First-principles data

Sr₃GeS [P3m1] | MACE-MPA-0 (machine-learned potential) (remark: without LO-TO splitting) | ω_max(Γ) 178 cm-1
ScTlS₂ [P6₃/mmc], biaxial ε∥ = +2%, (10-10) plane | r²SCAN (remark: without LO-TO splitting) | ω_max(Γ) 364 cm-1